Calculated properties

compound  symmetry  theory  result  lab value
lead-tin yellow type I (Pb2SnO4)  P42/mbc, #135  r²SCAN+rVV10  density ρ 8.23 g/cm^3; energy relative to competing phases -18 meV atom⁻¹; cohesive energy per atom 4.59 eV per atom  -
fcc Ga  -  r²SCAN+rVV10  density ρ 6.60 g/cm^3; cohesive energy per atom 2.91 eV per atom; density of states at the Fermi energy 0.398 per eV per atom  Ga (Cmce): density = 5.94 g/cm³ (printed as specific gravity), cohesive energy = 276 kJ/mol (heat of atomization)
monoclinic TbTaO4  P2/c, #13  HSE06  density ρ 9.04 g/cm^3; energy relative to competing phases -64 meV atom⁻¹  -
GaTa4Te6Se2  Imm2  r²SCAN+rVV10  density ρ 8.53 g/cm^3; energy relative to competing phases -5 meV atom⁻¹; cohesive energy per atom 4.94 eV per atom  -